Mo(CO)6 adsorbed on a full inhibitor layer of benzenethiol (bound by PhSH → C6H5S* + ½ H2; 2.8 per nm²), less one molecule per cell, on bare TiN(100) (1.78 nm² cell) was studied in r2SCAN+rVV10 (remark: its electronic state is in doubt), where its shortest distance from the molecule's O to the surface's Ti equals 2.32 Å, its height of the precursor's Mo above the undisturbed layer's top heavy atom equals 2.0 Å and its net Bader charge of the adsorbed molecule equals -0.09 e.